First-principles data

When neutral V_Nb in Nb-Ir-Co compound NbIrCo4 in F-43m, cubic (24-atom supercell) is calculated with r2SCAN+rVV10, the N(E) within ~0.4 eV of EF is 0.923 states/eV per atom, the spin polarization near EF is -49.42 %, the M_tot per cell is 30.72 μ_B and the highest spin magnetic moment among all atomic sites is 1.989 μ_B. When Ta9Zn2Pd25 in Immm (middle pair) is calculated with r2SCAN+SOC, the N(E) within ~0.4 eV of EF is 0.402 states/eV per atom. We ran PBEsol on As_Al in D0c AlPt3 (1 of 8 replaced) and found that its N(E) within ~0.4 eV of EF is 0.475 states/eV per atom. When a neutral Ca interstitial in CaLa5Au6 in C2/m (24-atom cell) is calculated with PBEsol, the N(E) within ~0.4 eV of EF is 0.804 states/eV per atom. We ran r²SCAN on Ba substituting for Sr in SrLaSi4 in I-4m2 (1 in 9) and found that its N(E) within ~0.4 eV of EF is 0.303 states/eV per atom. When Pb_Sn (next to 6 Sn) in Ba-Sn-Bi compound Ba3Sn8Bi in P3m1, trigonal (x_Pb = 12.5%) is calculated with LDA, the N(E) within ~0.4 eV of EF is 0.500 states/eV per atom. When neutral V_Sn in Sr-Ru-Sn compound Sr3Ru4Sn4 in I-42m, tetragonal (33-atom supercell) is calculated with PBEsol, the N(E) within ~0.4 eV of EF is 0.728 states/eV per atom. We ran PBEsol on neutral V_Y in Ru2YGeP in I4mm, tetragonal (25-atom supercell) and found that its N(E) within ~0.4 eV of EF is 0.452 states/eV per atom. When Co_Ni in Sc-Ni-Ga compound Sc3Ni2Ga in P4/mmm, tetragonal (1 of 8 replaced) is calculated with PBEsol, the N(E) within ~0.4 eV of EF is 0.671 states/eV per atom. When Ga substituting for Sn (4-fold site) in BaIr2Sn2 in Cmme (1 in 12) is calculated with AM05, the N(E) within ~0.4 eV of EF is 0.590 states/eV per atom. We ran r²SCAN on Fe2Co3Ni3 in P-1 and found that its N(E) within ~0.4 eV of EF is 0.901 states/eV per atom, its spin polarization near EF is -69.48 % and its highest spin magnetic moment among all atomic sites is 2.875 μ_B. When Zn substituting for Ga in Ir2Ni5Ga in Fmmm (1 in 4) is calculated with PBEsol, the N(E) within ~0.4 eV of EF is 1.362 states/eV per atom. We ran HSE06 on neutral Sc_Ru in Sc-Ru-Al compound Sc3RuAl2 in P4/mmm, tetragonal (24-atom supercell) and found that its N(E) within ~0.4 eV of EF is 0.302 states/eV per atom. When Cr_Ni in vanadium nickel selenide (VNi3Se4) in P-43m, cubic (1 of 12 replaced) is calculated with r²SCAN, the N(E) within ~0.4 eV of EF is 0.712 states/eV per atom, the spin polarization near EF is -7.05 %, the M_tot per cell is 9.831 μ_B and the highest spin magnetic moment among all atomic sites is 2.798 μ_B. We ran HSE06 on Nb substituting for Au in A15 Ta3Au in Pm-3n (12.5% Nb) and found that its N(E) within ~0.4 eV of EF is 0.794 states/eV per atom. We ran PBEsol on Li_Sc in cubic ScN (1 of 16 replaced) and found that its N(E) within ~0.4 eV of EF is 0.235 states/eV per atom. When magnesium rhodium boride (Mg2Rh5B4) in Fmmm, orthorhombic is calculated with rev-vdW-DF2, the N(E) within ~0.4 eV of EF is 0.320 states/eV per atom. We ran PBEsol on Ga_Zn in La-Ru-Zn compound La6Ru2Zn in C2/m, monoclinic (1 of 4 replaced) and found that its N(E) within ~0.4 eV of EF is 0.974 states/eV per atom. When Mg_Ti in Ti-Sn compound Ti3Sn in Pm-3m, cubic (1 of 24 replaced) is calculated with PBEsol, the N(E) within ~0.4 eV of EF is 1.385 states/eV per atom. When neutral V_S in Sc8CN3S3 in R-3m, rhombohedral (30-atom supercell) is calculated with r²SCAN, the N(E) within ~0.4 eV of EF is 0.387 states/eV per atom. We ran BLYP on Ga_In in Ni-In compound Ni3In in P63/mmc, hexagonal (1 of 6 replaced) and found that its N(E) within ~0.4 eV of EF is 1.102 states/eV per atom, its M_tot per cell is 2.964 μ_B and its highest spin magnetic moment among all atomic sites is 0.182 μ_B. When Ge_Sb in Y8Sb3Te4S in R-3m, rhombohedral (1 of 6 replaced) is calculated with r2SCAN+rVV10, the N(E) within ~0.4 eV of EF is 0.395 states/eV per atom. When the Ir-Au-Zn compound Ir2AuZn3 in Cmmm, orthorhombic is calculated with BEEF-vdW, the N(E) within ~0.4 eV of EF is 0.232 states/eV per atom. When the Cr-Ni-Cu compound CrNi5Cu2 in I4/mmm, tetragonal is calculated with PBEsol, the N(E) within ~0.4 eV of EF is 1.173 states/eV per atom, the spin polarization near EF is 17.85 % and the highest spin magnetic moment among all atomic sites is 1.069 μ_B. When Hf_Zr in Zr2N2Te in P-3m1, trigonal (1 of 12 replaced) is calculated with r²SCAN, the N(E) within ~0.4 eV of EF is 0.105 states/eV per atom. When Al_Co (next to 9 Co and 3 Pd) in Co-Pd compound CoPd in P-6m2, hexagonal (x_Al = 6.25%) is calculated with PBEsol, the N(E) within ~0.4 eV of EF is 1.084 states/eV per atom, the spin polarization near EF is -58.83 %, the M_tot per cell is 30.5 μ_B and the highest spin magnetic moment among all atomic sites is 2.025 μ_B. When a neutral Ag-on-V antisite in AgCu3V4O12 in Im-3 (40-atom cell) is calculated with r²SCAN (remark: doubtful: a missing or small moment may come from starting with too little spin, or none), the N(E) within ~0.4 eV of EF is 0.390 states/eV per atom. We ran PBEsol on neutral O_i in Mo-Rh-Co compound Mo2Rh5Co in Amm2, orthorhombic (32-atom supercell) and found that its N(E) within ~0.4 eV of EF is 0.820 states/eV per atom, its spin polarization near EF is 0.51 %, its M_tot per cell is 1.25 μ_B and its highest spin magnetic moment among all atomic sites is 0.443 μ_B. When Hf_Ta in 2Ha-TaSe2 (1 of 8 replaced) is calculated with rVV10 (remark: doubtful: the cells may differ in a second way, such as a distortion that only some of them made, so their differences needn't come from the stated change), the N(E) within ~0.4 eV of EF is 0.625 states/eV per atom. We ran PBEsol on magnesium nickel arsenide (MgNi5As2) in C2/m, monoclinic and found that its N(E) within ~0.4 eV of EF is 0.628 states/eV per atom. When In substituting for Si (next to 4 Hf and 5 Pd) in HfPdSi in P21/m (1 in 12) is calculated with r²SCAN, the N(E) within ~0.4 eV of EF is 0.288 states/eV per atom. When neutral V_Mo in ordered W0.5Mo0.5Si in P4mm, tetragonal (32-atom supercell) is calculated with PBEsol, the N(E) within ~0.4 eV of EF is 0.374 states/eV per atom.